First-principles data

[DFT (r2SCAN)] Pb2CdSnSe4 (P2/m, No. 10), Sn(Cd)^0, relative to the pure elements, supercell of 32 atoms: E_form = 0.4 eV
[hybrid DFT (HSE06)] ordered GaAs0.5Sb0.5 (Pmn21, No. 31), (1 0 0) surface, t_film = 8.3 Å: calculated Eg^dir = 1.499 eV [expt.: bulk GaAs0.5Sb0.5 (alloy, F-43m): band gap = 0.81 eV]
[DFT-PBEsol] CsRbAg2SSe (Pm, No. 6) (remark: doubtful: it relaxed to a cell whose proportions differ from the given one's by over 8%): V/N = 36 Å³ per atom
[DFT (r2SCAN)] Hf2NiSi2 (P4/mbm, No. 127): formation energy per atom = -0.8 eV/atom
[r²SCAN+rVV10] Na4AgI5 (R-3m): hole effective mass (harmonic mean over directions) = 1.071 m_0
[rigid-ion Morse (force field)] BaMgZr2O6 (I-42m) (remark: doubtful: the cell and its end members may not have kept one structure): ΔH_mix relative to BaZrO3 (I4/mcm) and MgZrO3 (I4/mcm) = 15.45 meV/atom
[DFT-PBEsol] Ba5Nb4O15 (P-3m1, No. 164), Ni(Nb) (3-fold site), 1 out of 4: net μ_spin per cell = 1 μB, maximum site-projected spin moment = 0.290 μB
[hybrid DFT (HSE06)] CdHg4SSe4 (F222, No. 22), Zn(Hg) (next to 4 Se), 1 out of 12: calculated widest band gap in the vicinity of the Fermi level = 0.353 eV, calculated HOMO-LUMO gap = 0.353 eV
[HISS] KCuTe, (11-20)-oriented film, ca. 11 Å thick, in the ordered crystal's own setting, outermost K sites occupied by Na: calculated Eg^dir = 2.475 eV
[hybrid DFT (HSE06)] CsKMg2Sb2 (P4mm, No. 99): C33 = 18.80 GPa, C44 = 7.87 GPa, Voigt-Reuss-Hill Poisson ratio ν_VRH = 0.226, longitudinal wave velocity of the polycrystalline aggregate = 3.024 km/s, polycrystalline transverse sound velocity = 1.800 km/s, Debye temperature ΘD from the average sound velocity = 181.2 K
[DFT (r2SCAN)] La2Ni2Ga (P4/mbm, No. 127), Au(Ni), 1 out of 12: a = 7.495 Å, unit-cell edge length c = 3.876 Å, mean distance between the dopant and its 9 nearest neighbours = 3.049 Å, volume change per atom = 2.998 %
[HLE17] Cs2H2SSe (P1), neutral H vacancy (next to 1 S), 36-atom cell: net μ_spin per cell = 1 μB
[DFT (LDA)] CaY6Se8 (Fm-3m) (remark: doubtful: it includes the strain energy of another functional's geometry): formation energy per atom = -1.9 eV/atom
[DFT (LDA)] Cd2GeSe4 (I-42m), neutral Ge-on-Cd antisite, 35-atom cell, from the pure elements: E_form = 1.6 eV
[N12] L12 TaCo3 (Pm-3m, No. 221), Cr(Ta), 1 out of 8 (remark: doubtful: it includes the strain energy of another functional's geometry): substitution energy E_sub = 1.4 eV
[DFT (r2SCAN)] Ba4Ag2O (P21/m, No. 11), Va(Ba)^0 (14-fold site), relative to the pure elements, supercell of 28 atoms: E_form = 1.7 eV